ωB97X-D3(BJ) gives gaseous GeS2⁺ (doublet, cation of: germanium disulfide) a shortest central atom–ligand distance d(Ge–S) of 1.960 angstrom, a longest centre–ligand distance r_max(Ge–S) of 2.063 angstrom and a θ(S–Ge–S) of 180 degrees.